Relaxed structures from a DFT study of Si on Al's site next to a vacancy of N in AlN (P63mc)

They can include metastable forms, forms that only their symmetry keeps from distorting, and reference structures, such as a clean host or a free molecule. Many lattices were held, and may come from another functional. Learned potentials proposed many of the starting structures, and made any amorphous part.

A supercell with the defect (35 Al, 35 N and 1 Si atoms, charge +1, net moment 1 μB), relaxed in r2SCAN:
71
Lattice="-7.7678 -2.6908 -4.9789 7.7678 2.6908 -4.9789 4.6607 -8.0725 4.9789" pbc="T T T"
N -1.544 -0.888 -8.055
N 1.547 -0.893 -8.062
Al -0.003 -1.795 -7.458
N -1.568 -4.493 -5.564
N 1.52 -4.518 -5.569
N 4.632 -4.444 -5.578
N -3.12 -1.797 -5.562
N -0.039 -1.805 -5.564
N 4.699 0.83 -5.526
Al 1.546 -6.3 -4.971
Al 4.65 -6.263 -4.985
Al -3.116 -3.591 -4.966
Al -0.015 -3.597 -4.975
Al 3.051 -3.575 -5.016
Al 1.543 -0.951 -5.014
Al -1.57 -0.893 -4.967
Al 6.254 1.808 -4.966
Si 4.715 -0.863 -4.931
N -4.663 -6.29 -3.085
N -1.556 -6.272 -3.07
N 1.555 -6.277 -3.074
N 4.663 -6.27 -3.085
N 7.776 -6.284 -3.07
N -0.016 -3.591 -3.072
N 3.105 -3.564 -3.114
N 6.215 -3.58 -3.076
N -1.559 -0.907 -3.065
N 1.575 -0.907 -3.113
N 4.707 -0.868 -3.131
N 7.776 -0.892 -3.078
N -3.141 -3.607 -3.049
Al -3.106 -7.181 -2.5
Al -0.001 -7.169 -2.486
Al 3.111 -7.167 -2.485
Al 6.214 -7.172 -2.498
Al -4.704 -4.512 -2.495
Al -1.569 -4.481 -2.49
Al 1.549 -4.48 -2.502
Al 4.659 -4.479 -2.5
Al 7.77 -4.489 -2.488
Al -3.109 -1.809 -2.488
Al 0.006 -1.796 -2.499
Al 3.118 -1.788 -2.51
Al 6.246 -1.8 -2.475
Al 9.317 -1.804 -2.486
Al 4.674 0.931 -2.474
N -1.559 -9.852 -0.597
N -0.019 -7.155 -0.585
N 3.103 -7.178 -0.587
N 6.236 -7.219 -0.599
N 1.551 -4.479 -0.601
N 4.663 -4.498 -0.598
N 7.767 -4.517 -0.585
N 10.872 -4.488 -0.593
N 0.018 -1.783 -0.598
N 3.117 -1.79 -0.612
N -1.594 -4.417 -0.549
Al -0.008 -8.957 0.003
Al -1.574 -6.267 0.012
Al 1.551 -6.273 -0.001
Al 4.665 -6.296 -0.005
Al 7.765 -6.304 0.014
Al 0.03 -3.56 0.011
Al 3.112 -3.591 -0.015
Al 6.214 -3.601 0.001
Al 1.565 -0.883 -0.012
N 1.552 -6.281 1.898
N 4.666 -6.285 1.895
N 7.776 -6.279 1.904
Al 3.105 -7.177 2.485
Al 6.219 -7.177 2.48

A supercell with the defect (35 Al, 35 N and 1 Si atoms, charge +1, net moment 1 μB), relaxed in HSE06:
71
Lattice="-7.7678 -2.6908 -4.9789 7.7678 2.6908 -4.9789 4.6607 -8.0725 4.9789" pbc="T T T"
N -1.543 -0.888 -8.055
N 1.547 -0.893 -8.062
Al -0.003 -1.795 -7.458
N -1.569 -4.493 -5.564
N 1.521 -4.517 -5.569
N 4.631 -4.443 -5.578
N -3.12 -1.798 -5.562
N -0.039 -1.805 -5.564
N 4.699 0.826 -5.524
Al 1.546 -6.301 -4.971
Al 4.65 -6.263 -4.986
Al -3.116 -3.591 -4.966
Al -0.015 -3.597 -4.975
Al 3.05 -3.575 -5.016
Al 1.542 -0.951 -5.014
Al -1.571 -0.893 -4.967
Al 6.254 1.808 -4.966
Si 4.718 -0.862 -4.93
N -4.663 -6.29 -3.085
N -1.556 -6.271 -3.07
N 1.555 -6.277 -3.074
N 4.663 -6.269 -3.085
N 7.776 -6.284 -3.069
N -0.017 -3.592 -3.072
N 3.105 -3.562 -3.115
N 6.215 -3.58 -3.076
N -1.56 -0.907 -3.065
N 1.576 -0.908 -3.114
N 4.707 -0.868 -3.134
N 7.776 -0.892 -3.078
N -3.142 -3.608 -3.047
Al -3.106 -7.18 -2.501
Al -0.001 -7.169 -2.486
Al 3.111 -7.166 -2.486
Al 6.215 -7.172 -2.499
Al -4.705 -4.513 -2.497
Al -1.57 -4.481 -2.49
Al 1.549 -4.48 -2.503
Al 4.659 -4.479 -2.5
Al 7.771 -4.489 -2.488
Al -3.109 -1.809 -2.487
Al 0.006 -1.796 -2.499
Al 3.119 -1.787 -2.51
Al 6.246 -1.799 -2.476
Al 9.317 -1.804 -2.486
Al 4.674 0.931 -2.475
N -1.559 -9.851 -0.597
N -0.02 -7.154 -0.584
N 3.103 -7.178 -0.586
N 6.237 -7.221 -0.599
N 1.55 -4.478 -0.601
N 4.663 -4.498 -0.598
N 7.767 -4.519 -0.585
N 10.872 -4.488 -0.593
N 0.018 -1.783 -0.598
N 3.117 -1.789 -0.612
N -1.596 -4.415 -0.547
Al -0.008 -8.957 0.003
Al -1.575 -6.266 0.013
Al 1.551 -6.273 -0.001
Al 4.666 -6.296 -0.006
Al 7.765 -6.305 0.014
Al 0.03 -3.559 0.01
Al 3.112 -3.591 -0.016
Al 6.214 -3.602 0.001
Al 1.565 -0.883 -0.013
N 1.552 -6.281 1.898
N 4.666 -6.285 1.895
N 7.776 -6.279 1.904
Al 3.105 -7.177 2.485
Al 6.219 -7.177 2.48

A supercell with the defect (35 Al, 35 N and 1 Si atoms, charge +1, net moment 1 μB), relaxed in PBEsol:
71
Lattice="-7.7678 -2.6908 -4.9789 7.7678 2.6908 -4.9789 4.6607 -8.0725 4.9789" pbc="T T T"
N -1.544 -0.889 -8.055
N 1.546 -0.892 -8.06
Al -0.003 -1.796 -7.458
N -1.569 -4.493 -5.562
N 1.522 -4.515 -5.568
N 4.63 -4.441 -5.579
N -3.119 -1.799 -5.56
N -0.036 -1.805 -5.563
N 4.695 0.826 -5.526
Al 1.548 -6.299 -4.971
Al 4.648 -6.261 -4.987
Al -3.116 -3.592 -4.961
Al -0.015 -3.597 -4.974
Al 3.052 -3.562 -5.02
Al 1.553 -0.956 -5.019
Al -1.57 -0.893 -4.967
Al 6.252 1.805 -4.968
Si 4.702 -0.873 -4.934
N -4.663 -6.29 -3.083
N -1.555 -6.272 -3.07
N 1.556 -6.276 -3.074
N 4.662 -6.269 -3.086
N 7.776 -6.283 -3.07
N -0.017 -3.592 -3.071
N 3.106 -3.56 -3.116
N 6.215 -3.58 -3.075
N -1.559 -0.907 -3.064
N 1.579 -0.908 -3.116
N 4.705 -0.87 -3.131
N 7.775 -0.893 -3.079
N -3.143 -3.609 -3.042
Al -3.106 -7.182 -2.502
Al 0 -7.17 -2.487
Al 3.111 -7.167 -2.487
Al 6.214 -7.17 -2.5
Al -4.706 -4.513 -2.485
Al -1.569 -4.483 -2.489
Al 1.55 -4.478 -2.504
Al 4.658 -4.478 -2.502
Al 7.77 -4.488 -2.489
Al -3.109 -1.808 -2.487
Al 0.008 -1.795 -2.501
Al 3.121 -1.786 -2.506
Al 6.244 -1.799 -2.475
Al 9.316 -1.803 -2.486
Al 4.674 0.929 -2.474
N -1.56 -9.85 -0.597
N -0.019 -7.153 -0.585
N 3.104 -7.179 -0.587
N 6.239 -7.222 -0.599
N 1.551 -4.478 -0.602
N 4.663 -4.5 -0.598
N 7.768 -4.517 -0.585
N 10.871 -4.488 -0.594
N 0.018 -1.783 -0.599
N 3.117 -1.789 -0.609
N -1.598 -4.419 -0.549
Al -0.008 -8.956 0.002
Al -1.574 -6.266 0.012
Al 1.552 -6.272 -0.002
Al 4.668 -6.299 -0.007
Al 7.767 -6.304 0.013
Al 0.027 -3.56 0.008
Al 3.112 -3.59 -0.014
Al 6.215 -3.602 0.001
Al 1.565 -0.883 -0.011
N 1.552 -6.28 1.897
N 4.667 -6.286 1.894
N 7.777 -6.279 1.905
Al 3.105 -7.177 2.484
Al 6.22 -7.178 2.479

A supercell with the defect (35 Al, 35 N and 1 Si atoms, charge +1, net moment 1 μB), relaxed in RPBE:
71
Lattice="-7.7678 -2.6908 -4.9789 7.7678 2.6908 -4.9789 4.6607 -8.0725 4.9789" pbc="T T T"
N -1.544 -0.89 -8.056
N 1.549 -0.893 -8.056
Al -0.002 -1.796 -7.457
N -1.571 -4.492 -5.562
N 1.522 -4.512 -5.567
N 4.628 -4.438 -5.579
N -3.118 -1.8 -5.56
N -0.034 -1.805 -5.562
N 4.694 0.825 -5.526
Al 1.548 -6.298 -4.971
Al 4.648 -6.26 -4.988
Al -3.118 -3.593 -4.959
Al -0.015 -3.596 -4.974
Al 3.051 -3.55 -5.026
Al 1.564 -0.964 -5.025
Al -1.568 -0.894 -4.967
Al 6.252 1.805 -4.969
Si 4.697 -0.875 -4.938
N -4.663 -6.288 -3.079
N -1.555 -6.273 -3.071
N 1.556 -6.276 -3.074
N 4.663 -6.269 -3.086
N 7.777 -6.282 -3.07
N -0.018 -3.592 -3.07
N 3.106 -3.559 -3.12
N 6.215 -3.58 -3.075
N -1.559 -0.907 -3.064
N 1.58 -0.909 -3.119
N 4.702 -0.871 -3.134
N 7.774 -0.893 -3.08
N -3.145 -3.61 -3.04
Al -3.106 -7.181 -2.502
Al 0 -7.169 -2.487
Al 3.111 -7.167 -2.487
Al 6.215 -7.17 -2.5
Al -4.706 -4.513 -2.467
Al -1.57 -4.483 -2.49
Al 1.551 -4.478 -2.506
Al 4.657 -4.477 -2.502
Al 7.771 -4.488 -2.489
Al -3.11 -1.809 -2.488
Al 0.01 -1.795 -2.503
Al 3.12 -1.786 -2.506
Al 6.243 -1.799 -2.476
Al 9.316 -1.802 -2.486
Al 4.674 0.929 -2.474
N -1.56 -9.851 -0.597
N -0.019 -7.153 -0.585
N 3.104 -7.179 -0.587
N 6.241 -7.225 -0.599
N 1.551 -4.477 -0.602
N 4.661 -4.5 -0.598
N 7.769 -4.517 -0.585
N 10.871 -4.488 -0.594
N 0.019 -1.783 -0.599
N 3.117 -1.789 -0.609
N -1.6 -4.42 -0.55
Al -0.008 -8.956 0.001
Al -1.575 -6.267 0.012
Al 1.552 -6.272 -0.003
Al 4.669 -6.3 -0.008
Al 7.767 -6.304 0.013
Al 0.026 -3.56 0.007
Al 3.111 -3.589 -0.012
Al 6.214 -3.602 0
Al 1.567 -0.884 -0.009
N 1.552 -6.28 1.897
N 4.668 -6.286 1.895
N 7.777 -6.279 1.905
Al 3.105 -7.177 2.484
Al 6.221 -7.18 2.478
